Compound  Case  Functional  Remark  Si 2p XPS peak shift toward higher binding energy relative to the mean line inside defect-free 4H-SiC [eV]
SiO2/4H-SiC(11-20) stack  Si atom (bonded to 4 C at 1.83 to 1.88 Å; 2.6 Å from the defect's centre; 5.1 Å into the 4H-SiC from the interface) at interstitial C (charge +1; spin moment 1 μB; 7.3 Å into the 4H-SiC from the interface) in a stack  r2SCAN ΔSCF on HSE06 geometries  atoms' shifts narrowly missed their lab check; one small model of the interface; the mean of any spin-split line; the frozen core made Si's shifts 12% too large in test molecules  0.42